transition-state theory on r2SCAN+rVV10 run on silicon-rich hydrogenated amorphous silicon nitride (SiN:H) with 13% H (modelled as Si52N56H16), reaction Si-Si + H2 → Si-H + H-Si of one molecule with one Si-Si bond, at one 2.37 Å bond picked as typical, with the attacked Si bonded to 2 N and 2 Si, and the leaving Si to 1 H, 2 N and 1 Si at angles of 100°, 114° and 119° to the bond (remark: not checked against measurements; the glass is a bond-switching model; other bonds change too; the highest of 2 saddles; a higher saddle may lie on the way; no tunnelling or back reaction) finished: log10 of the pre-exponential factor in s⁻¹ at 25 °C, including the zero-point contribution = 11.4, log₁₀ of the elementary-step rate constant in s⁻¹ once the molecule has reached the bond, at 400 °C = -10.3, reaction rate per bond at 400 °C in equilibrium with a gas reservoir at 1 bar (log10 of the value in s⁻¹) = -14.1, log10 of the pre-exponential factor in s⁻¹ at 400 °C, including the zero-point contribution = 11.1, log₁₀ of the elementary-step rate constant in s⁻¹ once the molecule has reached the bond, at 900 °C = -1.4, reaction rate per bond at 900 °C in equilibrium with a gas reservoir at 1 bar (log10 of the value in s⁻¹) = -5.2
transition-state theory on r2SCAN+rVV10 run on a-SiC:H (42 at.% H, Si40C44H60), reaction Si-CH3 + CH3OH → Si-OCH3 + CH4 of one molecule with one Si-CH3 bond, at one 1.89 Å bond picked as typical, with the attacked Si bonded to 4 C, and the leaving C to 3 H and 1 Si at angles of 111°, 111° and 112° to the bond (remark: not checked against measurements; the glass is a bond-switching model; no tunnelling or back reaction) finished: log10 of the pre-exponential factor in s⁻¹ at 900 °C, including the zero-point contribution = 13.7
transition-state theory on r2SCAN+rVV10 run on As2Se3 in non-crystalline form, reaction Se-Se + HCl → Se-Cl + H-Se of one molecule with one Se-Se bond, at one 2.36 Å bond picked for a low transition state, with the attacked Se bonded to 1 Se and 1 As, and the leaving Se to 1 Se and 1 As at an angle of 99° to the bond (remark: not checked against measurements; a learned potential made the glass; other bonds change too; the highest of 2 saddles; rough, as the saddle's unstable mode wasn't resolved; a higher saddle may lie on the way; no tunnelling or back reaction) finished: log10 of the pre-exponential factor in s⁻¹ at 900 °C, including the zero-point contribution = 12.9
transition-state theory on r2SCAN+rVV10 run on amorphous silicon oxycarbide with 9% C and no H (modelled as Si42C10O64), reaction Si-C + CH3OH → Si-OCH3 + H-C of one molecule with one Si-C bond, at one 1.94 Å bond picked for a low transition state, with the attacked Si bonded to 3 O and 1 C, and the leaving C to 4 Si at angles of 106°, 110° and 114° to the bond (remark: not checked against measurements; the glass is a bond-switching model; no tunnelling or back reaction) finished: log10 of the pre-exponential factor in s⁻¹ at 900 °C, including the zero-point contribution = 11.4
transition-state theory on r2SCAN+rVV10 run on amorphous SiO2 (OH/Si = 1/6, modeled as Si36O75H6), reaction Si-O + HBr → Si-Br + H-O of one molecule with one Si-O bond, at one 1.61 Å bond picked for a low product, with the attacked Si bonded to 4 O, and the leaving O to 2 Si at an angle of 141° to the bond (remark: not checked against measurements; the glass is a bond-switching model; rough, as the saddle's unstable mode wasn't resolved; no tunnelling or back reaction) finished: log10 of the pre-exponential factor in s⁻¹ at 25 °C, including the zero-point contribution = 11.6, log₁₀ of the elementary-step rate constant in s⁻¹ once the molecule has reached the bond, at 400 °C = 2.8, reaction rate per bond at 400 °C in equilibrium with a gas reservoir at 1 bar (log10 of the value in s⁻¹) = -3.3, log10 of the pre-exponential factor in s⁻¹ at 400 °C, including the zero-point contribution = 11.7, log₁₀ of the elementary-step rate constant in s⁻¹ once the molecule has reached the bond, at 900 °C = 6.6, reaction rate per bond at 900 °C in equilibrium with a gas reservoir at 1 bar (log10 of the value in s⁻¹) = 0.4
transition-state theory on r2SCAN+rVV10 run on Al2SiO5 in non-crystalline form, reaction Si-O + H2 → Si-H + H-O of one molecule with one Si-O bond, at one 1.57 Å bond picked for a low transition state, with the attacked Si bonded to 4 O, and the leaving O to 1 Si and 1 Al at an angle of 147° to the bond (remark: not checked against measurements; a learned potential made the glass; other bonds change too; the highest of 2 saddles; rough, as the saddle's unstable mode wasn't resolved; the attacked bond doesn't fully break; no tunnelling or back reaction) finished: log10 of the pre-exponential factor in s⁻¹ at 25 °C, including the zero-point contribution = 12.0, log10 of the pre-exponential factor in s⁻¹ at 400 °C, including the zero-point contribution = 12.0, log10 of the pre-exponential factor in s⁻¹ at 900 °C, including the zero-point contribution = 11.8
transition-state theory on r2SCAN+rVV10 run on GeS2 in non-crystalline form, reaction S-S + HBr → S-Br + H-S of one molecule with one S-S bond, at one 2.06 Å bond picked as typical, with the attacked S bonded to 2 S, and the leaving S to 1 S and 1 Ge at an angle of 96° to the bond (remark: not checked against measurements; a learned potential made the glass; no tunnelling or back reaction) finished: log10 of the pre-exponential factor in s⁻¹ at 900 °C, including the zero-point contribution = 11.9
transition-state theory on r2SCAN+rVV10 run on organosilica glass (SiCOH) with equimolar CH3 and Si (model composition Si22C22O33H66), reaction Si-CH3 + HBr → Si-Br + CH4 of one molecule with one Si-CH3 bond, at one 1.84 Å bond picked as typical, with the attacked Si bonded to O at 1.63, O at 1.63, O at 1.63 and C at 1.84 Å, and the leaving C to 3 H and 1 Si at angles of 111°, 111° and 111° to the bond (remark: not checked against measurements; the glass is a bond-switching model; no tunnelling or back reaction) finished: log10 of the pre-exponential factor in s⁻¹ at 25 °C, including the zero-point contribution = 12.3, log₁₀ of the elementary-step rate constant in s⁻¹ once the molecule has reached the bond, at 400 °C = -0.1, reaction rate per bond at 400 °C in equilibrium with a gas reservoir at 1 bar (log10 of the value in s⁻¹) = -6.8, log10 of the pre-exponential factor in s⁻¹ at 400 °C, including the zero-point contribution = 12.8, log₁₀ of the elementary-step rate constant in s⁻¹ once the molecule has reached the bond, at 900 °C = 5.6, reaction rate per bond at 900 °C in equilibrium with a gas reservoir at 1 bar (log10 of the value in s⁻¹) = -1.3